{"formula": "clean m-HfO2(-111)", "case": "ligand transfer O* + BF3 → O-BF2* + F*, which hands F to a top Hf atom (originally bonded to 6 O), surface area of 1.31 nm² per cell", "xc": "r2SCAN+rVV10", "d(F–Hf) of the new bond in the product [Å]": 1.94, "d(B–O) of the new bond in the product [Å]": 1.33}
{"formula": "dangling bond on a silicon atom with two nitrogen and one oxygen nearest neighbors, in the vicinity of the Si4O5N2/Si(001) interface", "case": "4.1 Å into the amorphous Si4O5N2 from interface 1, total charge 0, reaction: Si-H → bare Si + H on a nearby anion", "xc": "DFT (r2SCAN)", "remark": "one path at one site in one model; an end point may not be fully relaxed; more than one step, with one saddle converged; the path dips below its start; not checked against measurements", "forward energy barrier [eV]": 1.70}
{"formula": "methyl-functionalized amorphous SiO2 representing SiOCH (Si-CH3 density 2.8 nm⁻², OH density 1.4 nm⁻²) after the surface reaction O-H* + MoO2Br2 → O-MoO2Br* + HBr", "case": "reaction MoO2Br* + H2 → MoHO2* + HBr, 1.45 nm² supercell, gas pressure 10 Pa", "xc": "transition-state theory on ωB97M-V//r2SCAN+rVV10", "remark": "not checked against measurements; one patch of a glass that a learned potential made; the slab may have a lower form", "kB T² d ln k/dT for the reaction from the adsorbed state at 250 °C [eV]": 1.51, "log10 of the rate constant from the adsorbed state in s⁻¹ at 250 °C": -4.8, "log10(k_rev/s⁻¹) at 250 °C": 7.0, "Ea,des of the gaseous product at 250 °C (Arrhenius) [eV]": 0.25, "decadic logarithm of the rate constant for release of the gaseous product from the surface in s⁻¹ at 250 °C": 12.1, "log10 of the reaction probability at 250 °C": -17.3}
{"formula": "gas-phase reaction LaH3 + NH3 → LaH2(NH2) + H2", "xc": "ωB97M(2)//PBE0-D3(BJ)", "remark": "not checked against measurements; the reactants first form a complex; the barrier from the reactants' complex may be much higher", "enthalpy of activation, ΔH‡, at T = 298 K for a single step, with separated reactants as the zero of enthalpy [kJ/mol]": -61.9}
{"formula": "amorphous In-Ga-Zn-O (In:Ga:Zn = 5:1:6)", "case": "O atom (bonded to 2 In and 2 Zn; 3.46 Å from the defect) at interstitial H (charge +1; as a hydroxyl; nearest metals Zn at 2.6 Å, Ga at 2.7 Å, Zn at 2.8 Å, Zn at 2.8 Å and In at 2.9 Å)", "xc": "DFT (r2SCAN)", "remark": "not checked against measurements; a learned potential made the glass; without the cell's charged background, about 0.2 eV higher per unit of positive charge; with the core hole its sign may differ", "O 1s XPS binding energy shift (initial-state approximation) referenced to the mean of all O sites in the defect-free film [eV]": 0.49, "initial-state ΔBE(O 1s) vs. the same atom without the defect [eV]": -0.05}
{"formula": "gas-phase reaction CH3N(CH3)CH2CHNCH3 → HN(CH3)2 + CH2CHNCH2", "xc": "transition-state theory on CCSD(T)//PBE0-D3(BJ) with Lindemann falloff", "remark": "the same calculation in ωB97M-V missed its lab check on main-group rates", "base-10 logarithm of the reaction rate constant in s⁻¹ at 300 °C in N2 at 100 Pa": -15.7}
{"formula": "CF4 adsorbed on bare amorphous InGaZnO4", "case": "coverage 0.86 per nm², intact", "xc": "rev-vdW-DF2//r2SCAN+rVV10", "remark": "not checked against measurements; one small patch, and a learned potential made the glass", "ΔE_ads (negative means binding) [eV]": -0.30}
{"formula": "Ni-terminated δ-Ni2Si(100) with Ru substituted for one Ni atom 0.7 Å below the surface", "case": "lattice parameters b < a < c", "xc": "rev-vdW-DF2", "remark": "this method missed its lab check on pure metals", "segregation energy E_seg with respect to the same type of site at a depth of 3.8 Å (negative if this site is favoured) [eV]": 0.36}
{"formula": "V2B3", "sg": "Cmcm", "case": "(011) top surface, current in that plane and perpendicular to [100], single crystal with fully diffuse surfaces", "xc": "r2SCAN + a Boltzmann size-effect model", "remark": "not checked against measurements; its bulk resistivity comes from a calculation that missed its lab check", "line resistivity at 295 K (5 nm CD, aspect ratio 1) [μΩ-cm]": 42.8, "line resistivity at 295 K (10 nm CD, aspect ratio 1) [μΩ-cm]": 29.5, "line resistivity at 295 K (20 nm CD, aspect ratio 1) [μΩ-cm]": 22.7}
{"formula": "ZrO2 with the monoclinic P21/c structure and dual cation substitution by La (6.25%) and Nb (6.25%)", "case": "on a (001) polar-phase template at -2% epitaxial strain, in its own energetically favored orientation, one Zr28La2Nb2O64 quasirandom configuration", "xc": "DFT (r2SCAN)", "remark": "not checked against measurements", "tr(ε^S)/3 (static, relative)": 21.5, "static εzz at fixed strain, z along the film normal, the long axis along z and the twofold axis normal to z": 17.4, "average high-frequency dielectric constant ε∞": 4.92, "lowest principal static κ at fixed strain": 17.1, "intermediate principal value of the clamped static dielectric tensor": 22.6, "largest principal static dielectric constant at fixed strain": 24.8}
{"formula": "[Ga(HS)(H2O)5]2+ in water", "case": "octahedral, singlet; ligand, in any protonation state: sulfide", "xc": "B3LYP-D4/C-PCM with no outer waters", "harmonic frequency of the highest-energy normal mode [cm^-1]": 3793}
{"formula": "pair of neutral B and Ne atoms in vacuum", "case": "ΔE = E_pair − ΣE_atom, lowest electronic state identified", "xc": "scalar-relativistic ωB97M-V", "remark": "not checked against measurements", "pair potential V(r) at r = 0.6 Å [eV]": 87.46, "pair potential V(r) at r = 0.7 Å [eV]": 48.76, "pair potential V(r) at r = 0.8 Å [eV]": 27.88, "pair potential V(r) at r = 0.9 Å [eV]": 16.52, "pair potential V(r) at r = 1 Å [eV]": 10.24, "pair potential V(r) at r = 1.1 Å [eV]": 6.688}
{"formula": "iridium", "sg": "Fm-3m, no. 225", "case": "interstitial S (S(i)) diffusion, P_S2 = 1 bar, hypothetical dilute solution with compound formation suppressed", "xc": "r2SCAN + harmonic transition-state theory", "remark": "not checked against measurements; the small cell strains the interstitial, raising its energy; the small cell strains the saddle, raising its energy", "log10 permeability in atoms/(m·s) at 100 °C": -68.8, "log10 permeability in atoms/(m·s) at 400 °C": -30.5, "log10 permeability in atoms/(m·s) at 800 °C": -12.6}
{"formula": "bare amorphous Al2O3 substrate", "case": "inhibitor layer of (dimethylamino)trimethylsilane (bound by SiMe3(NMe2) → SiC4H12N* + CH3*), A = 1.11 nm² per cell", "xc": "optB88-vdW//r2SCAN+rVV10", "remark": "r2SCAN+rVV10 missed its lab check on layers' densities and losses; one more molecule would fit; one patch of a glass that a learned potential made", "reaction energy per added molecule from 0 to 0.9 per nm² [eV]": -2.61, "reaction energy per added molecule from 0.9 to 1.8 per nm² [eV]": -0.97}
{"formula": "gallium monoarsenide", "sg": "F-43m, no. 216", "case": "under uniaxial strain perpendicular to (111), in-plane lattice parameters fixed", "xc": "RPBE", "Cauchy stress at 1.2% tensile strain [GPa]": 1.39, "Cauchy stress at 3% tensile strain [GPa]": 3.31, "Cauchy stress at 6% tensile strain [GPa]": 6.03, "Cauchy stress at 9% tensile strain [GPa]": 8.03, "Cauchy stress at 12% tensile strain [GPa]": 9.21, "Cauchy stress at 13.8% tensile strain [GPa]": 9.39}
{"formula": "gas-phase electron-impact dissociative ionization CHFCl2 + e⁻ → F⁺ + CHCl2 + 2e⁻", "xc": "B2GP-PLYP-D3(BJ)//ωB97X-D3(BJ)", "remark": "this method's mean absolute error is over its lab check's limit", "thermodynamic threshold energy at 0 K [eV]": 21.89}